Simulation summary

BaSrCa2Te8 (space group P422) by TPSS (remark: doubtful: it includes the strain energy of another functional's geometry) → energy of mixing from BaCaTe4 and SrCaTe4 in the P4/nbm structure 2.399 meV/atom